At the ωB97M-V//ωB97X-D3(BJ) level, the gas-phase dissociative ionization e⁻ + PtCp(OH) → PtCp⁺ + OH + 2 e⁻ (remark: not checked against measurements; a ground state's spin is unsure) shows a thermochemical threshold energy at 0 K of 10.76 eV.
According to ωB97M-V//ωB97X-D3(BJ), the gas-phase dissociative electron attachment e⁻ + MeCHO → CH2CHO + H⁻ (parent molecule: acetaldehyde) (remark: not checked against measurements) has a thermochemical threshold energy at 0 K of 3.27 eV.